DFT results

Task: estimate the r2SCAN result for WNF in I4$_1$/a.
Answer: volume per atom 12.3 Å^3/atom

Q: What does r²SCAN+rVV10 give for PNTe in Cmce?
A: The volume per atom is 21.2 Å^3/atom.

Q: What does HSE06 give for MgAl$_2$B$_{28}$ in P1?
A: The calculated minimum vertical gap between the valence and conduction bands is 1.53 eV.

Q: What does r²SCAN+rVV10 give for MnGeS$_3$ in P$\bar{1}$?
A: The ρ is 3.45 g/cm³ and the cohesive energy E$_c$ is 3.99 eV per atom.

Q: What does r2SCAN give for the (102) facet of MnIrAl$_2$ in P4/mmm?
A: The surface energy γ is 1.67 J m⁻².

Task: estimate the r2SCAN result for Cu$_6$Sn in P3.
Answer: ΔH$_f$ 0.03 eV per atom

Q: What does r²SCAN+rVV10 give for Bi$_2$NiS$_4$ in R$\bar{3}$m?
A: The maximum local moment m$_{max}$ is 1.42 μ_B, the μ$_{0M}$ is 0.00 T and the magnetic energy difference ΔE = E$_{other}$ − E$_{FM}$ (lowest-energy other order) is -1.1 meV per magnetic atom.

Task: estimate the HSE06 result for Ra2TiO4 in P21/c.
Answer: calculated minimum vertical gap between the valence and conduction bands 5.42 eV, ρ 7.04 g/cm³ and energy relative to competing phases -66 meV atom⁻¹

Task: estimate the r²SCAN+rVV10 result for MnTiTe2 in Pc.
Answer: ρ 5.62 g/cm³ and cohesive energy E$_c$ 3.88 eV per atom

Task: estimate the r²SCANh result for YCuS$_2$ in P3m1.
Answer: magnetic moment per atom 0.00 Bohr magnetons per atom

Q: What does r²SCAN+U give for BaFe$_8$In$_4$V$_2$O$_{24}$ in P$\bar{3}$m1?
A: The ρ is 5.22 g/cm³ and the energy relative to competing phases is 48 meV atom⁻¹.

Task: estimate the r2SCAN result for Cr$_2$Nb$_8$O$_7$ in I4/mmm.
Answer: magnetic moment per atom 0.00 Bohr magnetons per atom

Q: What does HSEsol give for KNa$_2$Sb in Fm$\bar{3}$m?
A: The calculated bandgap is 1.45 eV.
As measured, it has a band gap of 1.0 eV (cubic, p-type photocathode).

Task: estimate the r²SCAN+U result for CuNiO$_2$ in Cmcm.
Answer: magnetic moment per atom 0.00 Bohr magnetons per atom

Task: estimate the r²SCAN+rVV10 result for Ag$_2$CoGe$_2$Te$_5$ in Pca2$_1$ (remark: the magnetic order is undecided).
Answer: maximum local moment m$_{max}$ 1.18 μ_B, μ$_{0M}$ 0.05 T, abs((N_↑ − N_↓)/(N_↑ + N_↓)) at E$_F$ 51 % and magnetic energy difference ΔE = E$_{other}$ − E$_{FM}$ (lowest-energy other order) 0.0 meV per magnetic atom

Q: What does PBEsol+DMFT at 600 K with a fixed double counting, paramagnetic give for TiFe2Ni4Zn2Al3 in P-3m1 (double counting: fixed, bands: pbesol, kelvin: 600)?
A: The energy gap from paramagnetic DMFT is 0.0 eV, the DFT+DMFT mass enhancement factor is 1.42, the γ$_{DMFT}$ per f.u. is 33.2 mJ/(mol K²), the largest dynamically screened local magnetic moment along a single axis in the paramagnetic phase (DMFT) is 0.43 μ_B and the largest equal-time local moment ⟨m_z²⟩^(1/2) from dynamical mean-field theory (DMFT) is 1.73 μ_B.

Q: What does r²SCAN+rVV10 give for TaSbO$_5$ in P$\bar{1}$ (non-spin-polarized)?
A: The ΔH$_f$ is -2.34 eV per atom.

Task: estimate the r²SCAN+rVV10 result for ordered NiSe$_{0.5}$S$_{0.5}$ in Pmma.
Answer: magnetic moment per atom 0.00 Bohr magnetons per atom

Task: estimate the r2SCAN result for TiMnSi$_4$ in F222.
Answer: maximum local moment m$_{max}$ 1.83 μ_B, μ$_{0M}$ 0.00 T, abs((N_↑ − N_↓)/(N_↑ + N_↓)) at E$_F$ 0.00 % and magnetic energy difference ΔE = E$_{other}$ − E$_{FM}$ (lowest-energy other order) -9 meV per magnetic atom

Q: What does r2SCAN give for the (110) facet of Fe$_2$CoCu in P4/mmm?
A: The E$_{vac}$ − E$_F$ is 4.80 eV.

Task: estimate the r2SCAN result for the (100) facet of BeB$_9$O$_{13}$(OH)$_3$ in P1.
Answer: surface energy γ 0.49 J m⁻²

Task: estimate the r²SCAN+U result for Ni2O3 in Fdd2.
Answer: maximum local moment m$_{max}$ 1.11 μ_B, μ$_{0M}$ 0.52 T, abs((N_↑ − N_↓)/(N_↑ + N_↓)) at E$_F$ 100 % and magnetic energy difference ΔE = E$_{other}$ − E$_{FM}$ (lowest-energy other order) 8 meV per magnetic atom

Q: What does r²SCAN+U give for iron trifluoride in P6$_3$22?
A: The ΔH$_f$ is -2.62 eV per atom.
Measurements on FeF3 (R-3c) find a formation enthalpy of -1039 kJ/mol.

Q: What does HSE06 give for Na$_2$LiRhH$_4$ in Cmcm?
A: The calculated bandgap is 1.45 eV.

Q: What does r2SCAN give for TaRu3 in Pm-3m?
A: The magnetic moment per atom is 0.00 Bohr magnetons per atom.

Q: What does GW (G0W0@r²SCAN) give for germanium(IV) sulfide in I$\bar{4}$2d (start: r²SCAN)?
A: The calculated bandgap is 4.99 eV.
In the lab, GeS2 (amorphous) shows an optical gap of 3.07 eV (298 K, Tauc gap).

Q: What does PBEsol give for bismuth in I4$_1$/amd?
A: The shear modulus is 16 GPa and the elastic modulus is 44 GPa.
Experiment gives Bi (R-3m) a shear modulus of 12 GPa (static) and a Young's modulus of 31.9 GPa (293 K).

Task: estimate the r²SCAN+rVV10 result for LaHf$_3$As$_4$ in Pbam.
Answer: ρ 9.32 g/cm³, energy relative to competing phases 54 meV atom⁻¹, cohesive energy E$_c$ 5.85 eV per atom and N(E$_F$) 0.34 per eV per atom

Task: estimate the r2SCAN result for ZrB8 in Cm.
Answer: ρ 3.99 g/cm³ and energy relative to competing phases 101 meV atom⁻¹

Task: estimate the r2SCAN result for Na$_2$Zr$_2$Sb$_2$O in I4/mmm.
Answer: maximum local moment m$_{max}$ 0.19 μ_B, μ$_{0M}$ 0.00 T, abs((N_↑ − N_↓)/(N_↑ + N_↓)) at E$_F$ 0.00 % and magnetic energy difference ΔE = E$_{other}$ − E$_{FM}$ (lowest-energy other order) -9 meV per magnetic atom

Q: What does r2SCAN give for ScCr2Zn in P4/nmm?
A: The magnetic moment per atom is 0.00 Bohr magnetons per atom.

Task: estimate the r2SCAN result for Ti2FePd in Fm-3m.
Answer: ρ 7.25 g/cm³, energy relative to competing phases 86 meV atom⁻¹, cohesive energy E$_c$ 4.84 eV per atom and N(E$_F$) 1.21 per eV per atom